gaseous TiH3⁺, triplet, rearranged, cation of: titanium trihydride by r2SCAN-D4//ωB97X-D3(BJ) (remark: the singlet is spin-contaminated, so the true gap is probably about twice this) → electronic energy difference (singlet minus triplet) 0.59 eV
bare α-MoO3(010), ligand transfer O* + SF4 → O-SF3* + F*, which hands F to a top Mo atom (originally bonded to 6 O), 1.29 nm² cell by r2SCAN+rVV10 (remark: the slab may be too thin) → Bader charge of the reacting Mo atom at the transition state 2.84 e, Bader charge of the reacting O atom at the transition state -0.83 e, Bader charge of the reacting S atom at the transition state 2.69 e, Bader charge of the reacting F atom at the transition state -0.67 e
the fcc Ir(111) / about 10 Å of melt-quenched W2N / fcc Ir(111) junction, mean of 3 small samples, listed from the bottom up, close-packed rows parallel, the two leads aligned by r2SCAN meta-GGA (remark: this method missed its lab check; a learned potential made the glass) → minimum rigid work of separation over all cuts 4.08 J m-2, W_sep (relaxed) at the weakest rigid cut 3.93 J m-2
a-InGaZnO (In:Ga:Zn = 1:1:4), defect-free by HSE06 on r2SCAN geometries (remark: such values missed their lab check, which had only other elements; a learned potential made the glass) → ensemble average of the mean ¹¹⁵In C_Q magnitude over 4 quenched structures 211 MHz, lowest per-sample mean magnitude of the ¹¹⁵In nuclear quadrupole coupling constant C_Q across 4 quenched samples 199 MHz, largest site-averaged ¹¹⁵In C_Q magnitude among 4 quenched models 226 MHz, scatter (1σ) of the mean size of the quadrupole coupling C_Q of ¹¹⁵In (over 4 quenched samples) 12 MHz
Cu (111), bare, reaction WCl5 → WCl4* + Cl*, cell footprint 0.88 nm², gas pressure set to 10 Pa by transition-state theory on rev-vdW-DF2//r2SCAN+rVV10 (remark: this method missed its lab check on sticking probabilities) → Arrhenius activation energy for reaction from the adsorbed state (250 °C) 0.24 eV, log10[k(250 °C)/s⁻¹] for the adsorbed precursor state reacting 10.3, log10 of the backward rate constant (s⁻¹) at 250 °C 7.9, log10 of the forward rate per site in s⁻¹ at 250 °C, ignoring the reverse reaction 4.1
cubic Y2O3 (Ia-3), N on O's site next to a vacancy of O, in its lowest form at each charge by HSE06 hybrid DFT (remark: not checked against measurements) → relaxation volume for q = -1, EF at the VBM 5.3 Å^3, relaxation volume of the defect with charge -1, electron chemical potential at the CBM 0.6 Å^3, minimum dE_f/dε over defect orientations for biaxial tensile strain in the (001) plane, q = -1, EF at the VBM -65 meV/%, (dE_f/dε_∥)_max over orientations, (001) biaxial strain, tension positive, q = -1, EF = E_VBM -40 meV/%, strain derivative of the defect formation energy for uniaxial stress along [110] (tensile strain positive), charge state -1, EF at the VBM, minimum over defect orientations -36 meV/%, upper limit over orientations of the formation energy vs. tensile strain slope, uniaxial stress along [110], charge -1, Fermi energy at the valence band edge -3 meV/%
gas-phase reaction Al(CH3O)Cl2 → Al(HCHO)Cl + HCl by optB88-vdW//PBE0-D3(BJ) (remark: not checked against measurements) → ΔH_rxn at 298 K 359.9 kJ/mol
CH2CC adsorbed on Mo(110) by r2SCAN+rVV10//rev-vdW-DF2 (remark: the same calculation in rev-vdW-DF2 missed its lab check) → formation energy referenced to gas-phase CH4 and H2 2.62 eV
wurtzite ZnO, defect pair of F replacing O and Cu replacing Zn, charge +1, spin 1/2, about Cs symmetry, nucleus: Cu with 3 O at 1.87 to 1.90 Å, part of the defect and with the most spin by PBEsol on HSE06 geometries (remark: transition-metal guests' couplings missed their lab check; much of the isotropic part may be the PAW potential's error; the orbital term is left out, and may be large) → A_iso(⁶³Cu) -145 MHz
substitutional hydrogen on an oxygen site, H_O, in amorphous indium gallium zinc oxide (In:Ga:Zn = 1:3:2), 5-site average, local environment 2 Ga + 1 Zn by HSE06 hybrid DFT (remark: a learned potential made the glass; not checked against measurements; leaves out levels buried in the valence band; some of its traps are shallow in r2SCAN, and may ionise in a larger cell) → ε_def − E_CBM (occupied Kohn-Sham level), q = -1 -1.40 eV
hydroxylated monoclinic HfO2(-111), with 2.3 terminal OH and 2.3 bridging OH per nm², reaction O-H* + Ti(OiPr)4 → O-Ti(OiPr)3* + iPrOH (first ligand exchange), 1.31 nm² cell by ωB97M-V//r2SCAN+rVV10 (remark: r2SCAN+rVV10 missed its lab check on barriers) → forward reaction barrier from the adsorbed state 0.81 eV, TS energy vs. separated reactants -2.72 eV, reverse activation energy from the adsorbed products 0.22 eV
La,Y-codoped polar orthorhombic (Pca2_1) HfO2 with La on 6.25% and Y on 6.25% of the cation sites and compensating vacancies on 3.12% of the O sites, cell relaxed to zero stress, single Hf28La2Y2O62 SQS, all units switched together through Pbcm, oxygen penetrating the cation planes by r2SCAN meta-GGA (remark: the same calculation in r2SCAN+rVV10 missed its lab check; real films switch at far lower fields) → intrinsic coercive field from the maximum slope of the switching path, forward 28.6 MV/cm, intrinsic coercive field for backward switching, from the steepest slope of the energy path 18.3 MV/cm
(001)-oriented Si with an otherwise Cl-saturated 2×1 surface reconstruction, reaction SiCl4(g) → SiCl3* + Cl* (dissociative adsorption) at the two atoms of one dimer (bare Si and bare Si), calculated in a cell of 2.36 square nanometers by rev-vdW-DF2//r2SCAN+rVV10 (remark: r2SCAN+rVV10 missed its lab check on barriers) → barrier height ΔE‡ referenced to the adsorbed reactant state 0.53 eV, energy of the transition state with respect to the infinitely separated reactants -0.01 eV, energy barrier in the reverse direction 1.97 eV, overall reaction barrier, taken as the largest uphill energy difference from any earlier to any later state 0.53 eV
gas-phase dissociative electron attachment e⁻ + RhCp(CO)(OH2) → RhCp(CO)⁻ + H2O by r2SCAN-D4//ωB97X-D3(BJ) (remark: not checked against measurements) → minimum energy thermochemically required for the reaction at 0 K -0.82 eV
CdS (P63mc), slip by 1/3[-12-10] on (10-10), interlayer distance across the slip plane: 2.40 Å by HSE06 on r2SCAN geometries (remark: not checked against measurements) → unstable SFE with both in-plane and out-of-plane relaxation 588 mJ/m²
a 6-atom Ni cluster on bare TiN(100), lowest heaped or upright form by r2SCAN+rVV10 → minimum Ni–Ni distance within the cluster 2.28 Å, distance to the nearest surface N atom 1.82 Å, cluster net charge from Bader analysis -0.59 e, Σm_Hirshfeld over the cluster atoms (spin only) 2.1 Bohr magnetons, energy to detach the cluster from the support with its shape held frozen (positive if bound) 8.71 eV
amorphous SiO2 with a surface OH density of 4.1 nm⁻², Cl atom (in Cl2HSi; bonded to Si; one of 2 alike) of the adsorbed product of the step O-H* + SiHCl3 → O-SiHCl2* + HCl, θ = 0.69 nm⁻² by HSE06 ΔSCF on r2SCAN+rVV10 geometries (remark: its lab check passed, but had no case like this; one small patch, and a learned potential made the glass; the surface is metastable, as it has a lower form; the product may have lower forms) → chlorine 2p3/2 ionisation energy referred to the adsorbate-free surface's vacuum level after calibration against a single measured line 206.15 eV
zinc-blende BP (F-43m), W replacing B by HSE06 hybrid DFT → q_max (stable charge states) 1 e, lowest thermodynamically stable charge state -1 e
gas-phase reaction Si(CH3)3(NHSi(CH3)3) + B(OH)(OSiH3)2 → Si(CH3)3(OB(OSiH3)2) + Si(CH3)3(NH2), second reactant: a molecular model of boron's hydroxyl; surface modeled: silica by PW6B95-D3(BJ)//ωB97X-D3(BJ) (remark: not checked against measurements) → heat of reaction ΔH at 298 K -44.3 kJ/mol
NiAl (Pm-3m), Zr on Al's site, rich limits set by the pure elements or spontaneous vacancies, ignoring other compounds by optB86b-vdW on r2SCAN geometries (remark: not checked against measurements) → heat of solution of bulk zirconium at the Ni-rich limit -0.32 eV, heat of solution of bulk zirconium at the Al-rich limit 0.74 eV
bond scission in adsorbed SiCl3 yielding SiCl2* + Cl* on the Ni/Si termination of NiSi(010) (Miller indices for b < a < c) by harmonic transition-state theory on rev-vdW-DF2 (remark: this method missed its lab check on barriers) → lg(k_fwd/s⁻¹) at 200 °C 11.0, lg(k_fwd/s⁻¹) at 300 °C 11.2, lg(k_fwd/s⁻¹) at 400 °C 11.3, log10 of the reverse rate constant in s⁻¹ at 300 °C, per site at unit coverages 5.0
cluster of 3 Rh atoms on W(110), adsorption only, no surface reaction by RPBE (remark: the same calculation in r2SCAN+rVV10 missed its lab check) → energy of the heaped or upright form less the flat-lying form 3.42 eV
gas-phase ligand-exchange reaction AlCl3 + Si2H6 → AlHCl2 + SiH3SiH2Cl by transition-state theory with Eckart tunneling on ωB97M-V//ωB97X-D3(BJ) (remark: not checked against measurements) → log10 rate constant (cm3 molecule-1 s-1, 100 °C, high-P limit) -23.3, log10 rate constant (cm3 molecule-1 s-1, 200 °C, high-P limit) -21.3, log10 rate constant (cm3 molecule-1 s-1, 300 °C, high-P limit) -20.1, log10 rate constant (cm3 molecule-1 s-1, 400 °C, high-P limit) -19.1
free pair of neutral niobium and ruthenium atoms, lowest-energy spin-unrestricted solution found by scalar-relativistic MP2 (remark: unlike r2SCAN's) → net number of unpaired spins at a separation of 0.45 Å 1, net number of unpaired spins at a separation of 0.5 Å 1